Simulation summary

## amorphous InGaZnO$_{4}$ (a-InGaZnO$_{4}$), O atom (bonded to 1 In and 2 Ga; 3.55 Å from the defect) at interstitial H (charge -1; as a hydroxyl; nearest metals Ga at 2.6 Å, Zn at 2.6 Å, Zn at 2.8 Å, In at 2.9 Å and In at 3.1 Å)
DFT (r2SCAN) results
remark: not checked against measurements; a learned potential made the glass; metals trap two of the electrons, and in HSE06 such forms are almost never as stable as charge +1; without the cell's charged background, about 0.2 eV higher per unit of positive charge; with the core hole its sign may differ
initial-state O 1s binding-energy shift (relative to its element's mean in the defect-free film): 0.27 eV
initial-state O 1s binding-energy shift (relative to the same atom without the defect): 0.15 eV